Computed values

r2SCAN molecular dynamics run on Si(110), with one H on each top Si atom, then modified (H replaced by F: 7.2 per nm²), recoil ejection of SiF from the surface, kick along the outward normal to the group SiF as a whole, which has 3 Si-Si bonds to the surface and whose Si lies 1.33 Å below the highest atom, 1.25 nm² cell at 0 K, one trajectory after a recoil of 8.874 eV finished: kinetic energy of the SiF centre-of-mass motion normal to the surface after 115.29 fs = 0.41 eV, kinetic energy of the SiF centre-of-mass motion normal to the surface after 155.79 fs = 0.33 eV